First-principles data

When Mn4HgGaC2 (No. 187) (spin polarization neglected) is calculated with RPA@PBEsol (remark: doubtful: it includes the strain energy of another functional's geometry), the energy relative to the ferromagnetic start is 233.3 meV per Mn atom.
We ran GGA-PBEsol on Sn2Pb11Si (No. 160) and found that its formation energy is 0.3 eV/atom.